DFT results

formula, symmetry, functional, calculated bandgap [eV]
PbBe4SSe4, #119, DD-r2SCANH, 1.32
TaMoN2, #36, PBEsol+DMFT, 0.00